Simulation summary

ωB97M-V without VV10//ωB97X-D3(BJ) gives gaseous InMe2(OSiH3) (name: dimethyl(siloxo)indium) (remark: not checked against measurements) a mean static electronic polarizability of 13.6 Å³.
ωB97M-V without VV10//ωB97X-D3(BJ) predicts that gaseous TiCpBr2 (name: dibromo(cyclopentadienyl)titanium) (remark: not checked against measurements) has a mean static electronic polarizability of 19.0 Å³.
ωB97M-V without VV10//ωB97X-D3(BJ) gives gaseous TiCp2 (name: bis(cyclopentadienyl)titanium) (remark: not checked against measurements) a mean static electronic polarizability of 19.5 Å³.
ωB97M-V without VV10//ωB97X-D3(BJ) gives gaseous BH3(CO) (name: carbonyltrihydridoboron) (remark: not checked against measurements) a mean static electronic polarizability of 5.00 Å³.